Computed values

## In on Si's site with added H near the interface of SiO2 on Si0.75Ge0.25(001) strained to Si, 3.5 Å into the Si0.75Ge0.25 from interface 1
DFT (r2SCAN) results
remark: one site in one model; not checked against measurements
E_B for H relative to H_i 8.3 Å into Si0.75Ge0.25 (E_F at Si0.75Ge0.25 VBM, E_B > 0 bound): 1.06 eV
binding energy of H (positive for bound) referenced to the H interstitial 8.3 Å deep in Si0.75Ge0.25, E_F at midgap of Si0.75Ge0.25: 0.98 eV
hydrogen binding energy (> 0 if bound) relative to the interstitial 8.3 Å within Si0.75Ge0.25, E_F at the CBM of Si0.75Ge0.25: 0.41 eV